HSE predicts that InLi₂RbF₆ (space group R-3) has a volume per atom of 16 A^3/atom. SCAN predicts that PtFe₃ (space group P4/mmm) has a net magnetic moment μ of 2.3 Bohr magnetons per atom. Experiment gives PtFe3 (Cu3Au type, Pm-3m) a saturation moment per atom of 2.24 μB (0 K, ordered state).